compound, space group, case, method, remark, result
gas-phase dissociative ionization e⁻ + SiMe3(NH2) → SiMe3 + NH2⁺ + 2 e⁻, -, -, PBE0-D3(BJ)//ωB97X-D3(BJ), not checked against measurements, thermochemical threshold energy at 0 K 15.53 eV
cubic BAs, F-43m, O on As's site, hybrid DFT (HSE06), -, "distance from the O atom to its nearest neighbour, B (charge +1) 1.47 Å; displacement of the O atom from the lattice site (charge +1) 0.57 Å; distance from the O atom to its nearest neighbour, B (charge 0) 1.44 Å; displacement of the O atom from the lattice site (charge 0) 0.64 Å; distance from the O atom to its nearest neighbour, B (charge -1) 1.41 Å; displacement of the O atom from the lattice site (charge -1) 0.77 Å"
an O vacancy holding one H in amorphous In-Zn oxide (In:Zn = 1:1), -, "charge +1, with H bonded to Zn at 1.75 Å, Zn at 1.82 Å, Zn at 2.17 Å, and 2.74 Å from the nearest O", DFT (r2SCAN), a learned potential made the glass; this method's wavenumbers just missed their lab check, highest harmonic wavenumber of H 1119 cm-1; Bader charge of H -0.47 e
"single Mo adatom on a defect-free, free-standing h-BN monolayer", -, -, rev-vdW-DF2 on r2SCAN+rVV10 geometries, the same calculation in r2SCAN+rVV10 missed its lab check, "binding energy (at its deepest site, against the free atom, positive if bound) 0.26 eV; energy relative to the free atom (at the transition state for passing through) 4.38 eV"
4H-SiC, P63mc, "Ni interstitial, lowest formation energy configuration for each q", hybrid DFT (HSE06), not checked against measurements, "change in formation energy at a hydrostatic volume change of -1.5% (charge +2, Fermi level at the valence band top) 166 meV; change in formation energy at a hydrostatic volume change of +1.5% (charge +2, Fermi level at the valence band top) -159 meV; change in formation energy at -2% biaxial strain in the (001) plane (charge +2, Fermi level at the valence band top) 652 meV; change in formation energy at +2% biaxial strain in the (001) plane (charge +2, Fermi level at the valence band top) -258 meV; change in formation energy at -1% strain under uniaxial stress along [100] in the most favourable orientation (charge +2, Fermi level at the valence band top) 228 meV; change in formation energy at +1% strain under uniaxial stress along [100] in the most favourable orientation (charge +2, Fermi level at the valence band top) -19 meV"
F–Si bond scission of SiF* to F* + Si* over Rh(211), -, -, harmonic transition-state theory on rev-vdW-DF2, this method missed its lab check on barriers, "log10 of the forward rate constant in s⁻¹ (200 °C) -5.4; log10 of the forward rate constant in s⁻¹ (300 °C) -2.1; log10 of the forward rate constant in s⁻¹ (400 °C) 0.1; log10 of the backward rate constant in s⁻¹ (300 °C, per site at unit coverages) 6.5"
glassy La2Si2O7, -, "reaction Si-O + H2O → Si-OH + H-O of one molecule with one Si-O bond, at a representative 1.59 Å Si–O bond, with the attacked Si coordinated by 4 O, and the leaving O by 1 Si and 2 La at 95° and 119° to that bond", PBE0-D3(BJ) on r2SCAN+rVV10 geometries, not checked against measurements; a learned potential made the glass; other bonds change too; the search is unsure in glasses with a metal, energy of the molecule beside the bond before it reacts (relative to the free gas and the empty glass) 0.20 eV
alpha-quartz SiO2, P3221, "As on Si's site, charge 0, spin 1/2, about C2 symmetry, nucleus: Si with 4 O at 1.61 to 1.62 Å, 3.09 Å from the atom with the most spin, mean of 2 alike", DD-PBE0 on HSE06 geometries, this charge is never the stable one; the isotropic part lacks core polarization, isotropic ²⁹Si hyperfine coupling a 5.85 MHz; axial ²⁹Si hyperfine coupling b (A∥ = a + 2b) -1.51 MHz
RuTi, Pm-3m, "APB on (110), fault vector 1/2[1-11]", DFT (r2SCAN), this method missed its lab check, fault energy 1391 mJ/m²
adsorbed Cl atom on the Mo(110) surface, -, "chlorine coverage of 1.8 nm⁻², most stable position", rev-vdW-DF2, -, vibrational frequency of Cl in the fixed host (lowest of three modes) 139 cm⁻¹; vibrational frequency of Cl in the fixed host (middle of three modes) 145 cm⁻¹; vibrational frequency of Cl in the fixed host (highest of three modes) 242 cm⁻¹
rutile SnO2, -, "Si at the Sn position, charge +1, spin 1/2, about C2v symmetry, nucleus: Sn with 6 O at 2.05 to 2.12 Å, 3.64 Å from the atom with the most spin, mean of 2 alike", DD-PBE0 on HSE06 geometries, the isotropic part lacks core polarization, isotropic ¹¹⁹Sn hyperfine coupling a 15.8 MHz; axial ¹¹⁹Sn hyperfine coupling b (A∥ = a + 2b) -0.51 MHz
amorphous InGaZnO4 generated with a cooling rate of 3 K/ps, -, "O atom (bonded to 1 Ga and 2 Zn; 3.03 Å from the defect) at an O vacancy holding one H (charge -1; as H on metal; the missing O was bonded to 2 In and 1 Ga; nearest metals Ga at 1.5 Å, In at 1.8 Å, In at 2.3 Å, Zn at 3.1 Å and Zn at 3.2 Å)", DFT (r2SCAN), "such values missed their lab check; a learned potential made the glass; it may ionize in a larger cell; metals trap two of the electrons, and in HSE06 such forms are almost never as stable as charge +1", quadrupole coupling C_Q of ¹⁷O 5.39 MHz; field-gradient asymmetry η 0.51
H-terminated Si(111) with one H per top-layer Si atom, -, "etch step (*Si)GeH2Cl + HF(g) + H2O(g) → *SiH + GeH2ClF(g) + H2O(g) (HF breaking the last Ge-Si back bond, with H2O as the proton's relay), periodic surface cell, 1.15 nm² in area", transition-state theory on HSE06-D3(BJ)//r2SCAN+rVV10, r2SCAN+rVV10 missed its lab check on barriers, "log10 of the rate constant of crossing the barrier in s⁻¹ (from the adsorbed state, 25 °C) -20.7; log10 of the rate constant of crossing the barrier in s⁻¹ (from the adsorbed state, 250 °C) -7.2; log10 of the rate constant of crossing the barrier in s⁻¹ (from the adsorbed state, 600 °C) -0.1"
1L-Ga2S3 (α-In2Se3 type), -, "in a form with sixfold metals and the middle anion moved along a lattice vector, on the polar form's lattice", r2SCAN+rVV10, not checked against measurements, energy relative to the polar form 92.14 meV per 5-atom cell
VN, P-6m2, "interstitial H, under 1 bar of H2, if no compound forms", PBEsol on rescaled r2SCAN geometries, not checked against measurements, log10 of the solubility in H atoms per host atom (100 °C) -16.3; log10 of the solubility in H atoms per host atom (400 °C) -10.8; log10 of the solubility in H atoms per host atom (800 °C) -8.2
decomposition of surface-bound CNH to surface-bound CN and hydrogen adatom on W(110), -, -, harmonic transition-state theory on optB88-vdW//rev-vdW-DF2, the same calculation in rev-vdW-DF2 missed its lab check on barriers, "log10 of the forward rate constant in s⁻¹ (200 °C) 4.2; log10 of the forward rate constant in s⁻¹ (300 °C) 5.8; log10 of the forward rate constant in s⁻¹ (400 °C) 6.9; log10 of the backward rate constant in s⁻¹ (300 °C, per site at unit coverages) -2.2"